Computed values

When thermal ALD of MoSi<sub>2</sub> on Si-terminated tetragonal MoSi<sub>2</sub>(112) using MoOCl<sub>4</sub>, SiHCl<sub>3</sub> and H<sub>2</sub> in sequence (doses: 10 Pa for 2 s then 100 Pa for 10 s then 100 Pa for 10 s, with 5 s purges) is calculated with a mean-field microkinetic model on r2SCAN+rVV10//rev-vdW-DF2 (worse than guessing on published processes) (remark: this model missed its lab check; some by-products' volatility is assumed; saturation is unsure, as dense layers rebuild the surface; no growth of MoSi2, with solid SiO2 favoured; that may be false, as this functional puts deposition too far uphill; not yet steady), the net GPC (Mo, 300 °C) is 0.00 atoms/nm² and the net GPC (Si, 300 °C) is -0.013 atoms/nm².
When thermal ALD of Mo on Mo(110) from MoH2(EtCp)2, then CH3CH2I, then H2 (doses: 10 Pa for 2 s then 100 Pa for 10 s then 100 Pa for 10 s, with 5 s purges) is calculated with a mean-field microkinetic model on rev-vdW-DF2 (worse than guessing on published processes) (remark: this model missed its lab check; the precursor already loosens a ligand as it lands; the model has no sink for the precursor's carbon, so any that stays limits growth; no growth of Mo, with solid C favoured; that may be false, as this functional puts deposition too far uphill), the net GPC (Mo, 200 °C) is 0.00 atoms/nm², the net GPC (Mo, 300 °C) is 0.00 atoms/nm² and the net GPC (Mo, 400 °C) is 0.00 atoms/nm².